Simulation summary

formula & case & method & remark & result \\
\hline
amorphous InGaZnO4 (cooled at 3 K/ps) & Ga atom (bonded to 4 O; 3.49 Å from the defect) at interstitial H (charge -1; as a hydroxyl; nearest metals In at 2.5 Å, Zn at 2.6 Å, In at 2.6 Å, Ga at 2.8 Å and Zn at 2.8 Å) & r²SCAN & such values missed their lab check; a learned potential made the glass; it may ionize in a larger cell; metals trap two of the electrons, and in HSE06 such forms are almost never as stable as charge +1 & quadrupole interaction constant C_Q of the ⁷¹Ga nucleus 14.9 MHz; EFG asymmetry parameter η 0.53 \\
amorphous In-Ga-Zn oxide (In:Ga:Zn = 1:3:2) & Ga atom (bonded to 5 O; 3.57 Å from the defect) at interstitial H (charge -1; as H on metal; nearest metals Zn at 1.9 Å, In at 1.9 Å, Ga at 2.6 Å, In at 2.8 Å and Zn at 2.8 Å) & HSE06 on r²SCAN geometries & such values missed their lab check; a learned potential made the glass; usually not the lowest form at this charge; includes a lasting rearrangement of the glass; the sign means little, as η is near 1 & quadrupole interaction constant C_Q of the ⁷¹Ga nucleus -15.3 MHz \\